formula, symmetry, system, theory, remark, result
H2* dissociation to 2 H* on Cp/Ir(211) at 2.2 Cp/nm², -, surface cell area 1.82 nm², RPBE//rev-vdW-DF2, the saddle is mainly another motion than the bond's breaking; the clean surface's value is doubtful; the clean surface's cell may differ in width, "energy of the transition state less that on the clean surface, both relative to the gas -0.03 eV"
beta-Ga2O3, -, "Ir incorporated on the Ga sublattice (Ir_Ga), lowest-energy configuration for each charge state", r2SCAN, the supercell may bias an open shell's anisotropy; not checked against measurements, "slope of the formation energy with tensile biaxial strain in the (001) plane (charge +1, Fermi level at the valence band top) -50 meV/%; slope of the formation energy with tensile strain under uniaxial stress along [100] (charge +1, Fermi level at the valence band top) 7 meV/%"
rutile TiO2, -, "Co incorporated on the Ti sublattice (Co_Ti), charge +1, spin 1, about C1 symmetry, nucleus: O with 3 Ti at 1.87 to 2.01 Å, 2.79 Å from the atom with the most spin", HSE06, this charge is never the stable one, net p spin on the atom (in its PAW sphere) 0.016 electrons
Sb_4 on hydroxylated m-HfO2(-111) (2.3 terminal and 2.3 bridging OH groups per nm²), -, "adsorption only, no surface reaction", HSE06+D3(BJ)//r2SCAN+rVV10, the same calculation in r2SCAN+rVV10 missed its lab check; the flat form isn't level, energy of the heaped or upright form less the flat-lying form -0.85 eV
RuH2(PF3)4 adsorbed on aluminum-terminated RuAl(100) after deposition of 14.9 at./nm² of aluminum, -, surface cell area 1.61 nm², RPBE//rev-vdW-DF2, the same calculation in rev-vdW-DF2 missed its lab check on clean surfaces; an adsorbed state may be short-lived; the layer is metastable, change in adsorption energy from the clean surface (positive if weaker) 0.11 eV
amorphous In-Zn oxide (In:Zn = 2:1), -, "O atom (neighbours In at 2.12 Å (which has 5 O), In at 2.15 Å (6 O), In at 2.39 Å (6 O), In at 2.40 Å (6 O)), defect-free, quenched sample 2, 1 eV broadening, energy scale calibrated to ZnO's measured peak", LAK with a full core hole on r2SCAN geometries, not checked against measurements; a learned potential made the glass, peak cross-section of the O K-edge absorption (1st of 3 peaks) 1.49 Mb; peak cross-section of the O K-edge absorption (2nd of 3 peaks) 0.63 Mb; peak cross-section of the O K-edge absorption (3rd of 3 peaks) 0.61 Mb
*CH3CH → *CH3C + *H on NiAl(100) (Al-terminated), -, -, harmonic transition-state theory on rev-vdW-DF2, this method missed its lab check on barriers, "log10 of the forward rate constant in s⁻¹ (200 °C) 0.2; log10 of the forward rate constant in s⁻¹ (300 °C) 2.6; log10 of the forward rate constant in s⁻¹ (400 °C) 4.2; log10 of the backward rate constant in s⁻¹ (300 °C, per site at unit coverages) 1.3"
clean (100) surface of silicon with p(2×2) ordering of buckled dimers, -, "N atom (in C12H29N3Ta; bonded to C and Ta, and to Si of the surface) of reacted Ta(NtBu)(NEt2)3 (split into C12H29N3Ta (on Si) and C4H10N (on Si)), surface coverage 0.42 nm⁻²", r2SCAN on r2SCAN+rVV10 geometries, other products may be lower, "Bader charge of N (ground state) -1.60 e; Bader charge of N (with the core hole, counting its charge) -1.36 e; adsorbate's gain of Bader electrons with the core hole (which overstates the charge transfer) 0.40"
InP, P63mc, "wurtzite structure, in shear on (10-10) along [-12-10], other stresses relaxed", r2SCAN, -, stiffness of the softest long-wavelength acoustic wave (at 24.5% shear strain) 7.0 GPa
zincite (ZnO), -, "Co incorporated on the Zn sublattice (Co_Zn), total magnetic moment 4 μB for q = +1 and 3 μB for q = 0", HSE06 + one-dimensional multiphonon theory, "other routes probably dominate; depends on where the coupling is taken; such values missed their lab check badly, and real capture can be far faster", direct multiphonon capture cross-section at 300 K (electron capture at charge +1) 2.7e-18 cm²; direct multiphonon capture cross-section at 150 K (electron capture at charge +1) 4.2e-18 cm²; direct multiphonon capture cross-section at 450 K (electron capture at charge +1) 2.5e-18 cm²; direct multiphonon capture coefficient at 300 K (electron capture at charge +1) 6.4e-11 cm³/s; activation energy of the capture cross-section near 300 K (electron capture at charge +1) -0.01 eV
elementary step *HN(CH3)2 → *N(CH3)2 + *H over Sc/Si-terminated ScSi(010) (lattice parameters ordered c < a < b), -, -, harmonic transition-state theory on optB88-vdW//rev-vdW-DF2, the same calculation in rev-vdW-DF2 missed its lab check on barriers, "log10 of the forward rate constant in s⁻¹ (200 °C) 4.7; log10 of the forward rate constant in s⁻¹ (300 °C) 6.1; log10 of the forward rate constant in s⁻¹ (400 °C) 7.0; log10 of the backward rate constant in s⁻¹ (300 °C, per site at unit coverages) 0.7; log10 of the reaction probability per collision from the gas (300 °C) -0.3"
h-BN, P63/mmc, "N–Be defect pair (N_B–Be_B), at the measured lattice, charge 0, spin 1/2, about Cs symmetry, nucleus: N with 1 N at 1.38 Å and 2 B at 1.46 to 1.48 Å, 1.38 Å from the atom with the most spin", PBEsol on HSE06 geometries, -, isotropic ¹⁴N hyperfine coupling a -1.58 MHz; axial ¹⁴N hyperfine coupling b (A∥ = a + 2b) 4.25 MHz; quadrupole coupling eQVzz/h of ¹⁴N 4.87 MHz; net spin on the atom (in its Voronoi cell) 0.076 electrons
reaction Ti(CH3CH(CH3)O)4* → Ti(CH3CH(CH3)O)3* + CH3CH(CH3)O* on Si-terminated C54-TiSi2(111) precovered with 7.7 CH3 per nm², -, surface cell area 1.82 nm², harmonic transition-state theory on optB88-vdW//rev-vdW-DF2, "the same calculation in rev-vdW-DF2 missed its lab check on clean surfaces' barriers; the surface itself rearranges; an adsorbed state may be short-lived; the layer rearranges into a higher form than its reference, and a lower one may exist; a lower path, on which other bonds change too, may exist; may be too fast, as any rise to the separated fragments isn't counted", log10 of the forward rate constant in s⁻¹ (200 °C) -20.6; log10 of the forward rate constant in s⁻¹ (300 °C) -15.4; log10 of the forward rate constant in s⁻¹ (400 °C) -11.7
"amorphous mixed oxide of indium, gallium and zinc in the atomic proportions 3:2:1", -, "Zn atom (with a share of the trapped electrons; neighbours O at 1.91, 1.97 and 2.06 Å; nearest metal Ga at 2.52 Å; 2.91 Å from the defect) at interstitial H (charge -1; as a hydroxyl; nearest metals Ga at 2.4 Å, In at 2.8 Å, Zn at 2.9 Å, Zn at 3.0 Å and Ga at 3.6 Å)", HSE06 ΔSCF on r2SCAN geometries, "not checked against measurements; a learned potential made the glass; it may ionize in a larger cell; metals trap two of the electrons, and in HSE06 such forms are almost never as stable as charge +1; includes a lasting rearrangement of the glass; without the cell's charged background, about 0.2 eV higher per unit of positive charge", core-level Zn 2p binding-energy shift (relative to its element's mean in the defect-free film) -0.42 eV
alpha-GaN, -, "F–As defect pair (F_N–As_N), overall spin moment 0 μB when the defect charge is +2, 1 μB when it is +1, metastable arrangement when it is +2", r2SCAN, one charge is never the lowest (negative U); such values missed their lab check, "relaxation energy (charge +2, from the geometry of charge +1) 1.33 eV; Huang Rhys factor (charge +2, from the geometry of charge +1) 53; effective phonon energy (charge +2, along the +2/+1 configuration coordinate) 23 meV; effective phonon energy (charge +1, along the +2/+1 configuration coordinate) 25 meV"
gaseous Ga(NCO)3, -, name: tris(isocyanato)gallium, binary-encounter-Bethe (BEB) theory on Hartree-Fock orbitals with an ωB97M-V threshold, this method missed its lab check, peak total electron-impact ionization cross section 13.8 Å²